Simulation summary

r²SCAN run on Sc4RhNi2 (space group R-3m), (0001) surface, 7.2 Å film finished: electron work function = 2.65 eV
r²SCAN run on Cr3Si-type triniobium aluminide, Pt_Al center, 12.5% Pt-doped finished: unit-cell edge length a = 5.181 Å, mean dopant–neighbour distance over the 12 closest atoms = 2.905 Å, relative change in volume per atom = -0.215 %
PBEsol+D3(BJ) run on Bi4InSe7 (space group P-3m1) (remark: doubtful: the average over energy may be far from the value at the Fermi level itself, and can even change the other way) finished: DOS within ~0.4 eV of E_F = 0.239 states/eV per atom
PET-OMat-S (machine-learned potential) run on Y8GeAs3Te4 (space group R-3m), P substituting for Te (site 1 of 2), 1 in 8 finished: ΔE_sub = -0.03 eV
LDA run on CoBr2 (space group P-3m1), sheet, 2 layers finished: magnetic moment per atom = 1.00 μB per atom
WC run on Ga3Y2Zn (11-20) surface (space group P3m1), film thickness 8.7 Å finished: DOS within ~0.2 eV of E_F = 0.503 states/eV per atom
rev-vdW-DF2 run on TiMo3Se2Te6 (space group P3m1) finished: DOS within ~0.4 eV of E_F = 0.338 states/eV per atom
HISS run on Ir2Ni (0 0 1) surface (space group Pnma), film thickness 15.8 Å (remark: doubtful: it includes the strain energy of another functional's geometry) finished: surface energy = 2.74 J/m^2
LDA+U run on MgO10P2V2 (space group C2/m) finished: max. atomic spin moment m_s = 1.014 μ_B
r²SCAN run on Cd4FeOSe4 (space group I-4), neutral H_i center, periodic cell with 30 atoms (remark: doubtful) finished: DOS within ~0.4 eV of E_F = 0.192 states/eV per atom
SevenNet-l3i5 (machine-learned potential) run on Co3Nb (space group R-3m) (remark: without LO-TO splitting) finished: ω_max(Γ) = 277 cm⁻¹
HSE06 run on Al4Au3CuLa2 (space group P-4m2) finished: cell volume per atom = 20.4 A^3/atom
HSE06 run on OY3 (space group P6_322), neutral Va_O center, periodic cell with 24 atoms finished: DOS within ~0.4 eV of E_F = 0.970 states/eV per atom
vdW-DF3-opt2 run on AuNi8PdV2 (space group P-4m2) (remark: doubtful: the average over energy may be far from the value at the Fermi level itself, and can even change the other way) finished: DOS within ~0.4 eV of E_F = 1.056 states/eV per atom
HSE12 run on B2MoNi, slab cut parallel to the (001) plane, ~13 Å thick, indexed on the ordered crystal's axes, outermost Ni replaced by Ir finished: electron work function = 4.72 eV
HSE06 run on Ba2HfS4 (space group P21/m), neutral Hf-on-Ba antisite (6-fold site), 28-atom cell finished: calculated largest energy gap near the Fermi level = 2.447 eV, calculated gap between the highest occupied and lowest unoccupied levels = 0.557 eV, M_tot per cell = 2 μ_B, max. atomic spin moment m_s = 0.682 μ_B